DFT results

Compound, Space group, Case, Functional, Remark, Result
Hf5ZrC3N3, P3m1, "neutral C_N (site 2 of 3), 36-atom cell", DFT-PBEsol, -, mean density of states in a window of roughly ±0.4 eV centred on EF 0.212 states/eV per atom
BaCuS2, P4/mmm, -, WC, -, mean density of states in a window of roughly ±0.4 eV centred on EF 0.350 states/eV per atom
RuPdAs, F-43m, "Ge_As, 1 in 16", r2SCAN+D3(BJ)-ATM, -, mean density of states in a window of roughly ±0.4 eV centred on EF 0.499 states/eV per atom
Sc4AsTe3, I4/mmm, "Br substituting for Te (site 1 of 2), 1 in 12", DFT (r2SCAN), -, mean density of states in a window of roughly ±0.4 eV centred on EF 0.620 states/eV per atom
AlB2-type TaB2, P6/mmm, "Br substituting for B, 1 in 16", r2SCAN+SOC, -, mean density of states in a window of roughly ±0.4 eV centred on EF 0.275 states/eV per atom
Zr2Ti3CrN6, P-1, "Sc substituting for Zr, 1 in 4", DFT-PBEsol, -, mean density of states in a window of roughly ±0.4 eV centred on EF 0.392 states/eV per atom; spin polarization around the Fermi energy -3.72 %; total spin magnetic moment of the cell 3.072 Bohr magnetons; largest atomic spin magnetic moment 1.747 Bohr magnetons
ordered W0.75Mo0.25GeSi, P4mm, -, DFT (r2SCAN), -, mean density of states in a window of roughly ±0.4 eV centred on EF 0.161 states/eV per atom
NpOSe, P4/nmm, "neutral V_Se, 24-atom cell", PBEsol+U, doubtful, mean density of states in a window of roughly ±0.4 eV centred on EF 0.236 states/eV per atom; spin polarization around the Fermi energy 90.92 %
Hf3Zr3NbN8, R-3m, -, rev-vdW-DF2, -, mean density of states in a window of roughly ±0.4 eV centred on EF 0.307 states/eV per atom
Mn2CoS3O3, Cm, -, r2SCAN+rVV10, doubtful, mean density of states in a window of roughly ±0.4 eV centred on EF 0.393 states/eV per atom; spin polarization around the Fermi energy 68.91 %
A15 triniobium aluminide, Pm-3n, "Lu_Nb, 4.17% Lu", MVS, -, mean density of states in a window of roughly ±0.4 eV centred on EF 1.079 states/eV per atom
ordered Mg2.5Zn0.5In, C2/m, "Cd_In, 1 in 8", r2SCAN+SOC, -, mean density of states in a window of roughly ±0.4 eV centred on EF 0.358 states/eV per atom